Q: What does GGA-PBEsol give for Zr2WGe6 (C222, no. 21) (remark: without LO-TO splitting)?
A: The highest Γ-point phonon frequency is 267 1/cm.

Task: estimate the SG4 result for CsRbLi4As2 (Pmm2).
Answer: formation energy from the elements -0.53 eV atom⁻¹

Q: What does LAK give for Co2Si (P63/mmc) (remark: doubtful: it includes the strain energy of another functional's geometry)?
A: The formation energy from the elements is 0.04 eV atom⁻¹.
In experiments on Co2Si (Co2Si type, orthorhombic, Pnma), the formation enthalpy is -27.6 kcal/mol.

Q: What does HSE06 hybrid DFT give for Nb2Sn2S7Se (P3m1) (remark: doubtful: it includes the strain energy of another functional's geometry)?
A: The formation energy from the elements is -0.69 eV atom⁻¹.

Q: What does GGA-PBEsol give for HfTi3Si2C6 (P3m1, no. 156) (uniaxial strain ε = +1.6% along [11-20])?
A: The mean strain normal to the load axis is -0.485 %.

Task: estimate the GGA-PBEsol result for V11Mo (Immm, no. 71) (uniaxial strain ε = +1.5% along [010]).
Answer: average DOS within approximately ±0.4 eV of the Fermi level 1.513 states/eV per atom, total energy per atom referenced to zero strain 1.976 meV/atom and tension-positive uniaxial stress 3.105 GPa

Task: estimate the HLE17 result for C12H30I4N2 (C2/m, no. 12) (pressurized to 1.5 GPa) (remark: doubtful).
Answer: reciprocal of the direction-averaged inverse hole effective mass 5.237 m₀

Task: estimate the PET-OMat-S (machine-learned potential) result for Mn2Ga2Si (P-3m1, no. 164).
Answer: formation energy from the elements -0.17 eV atom⁻¹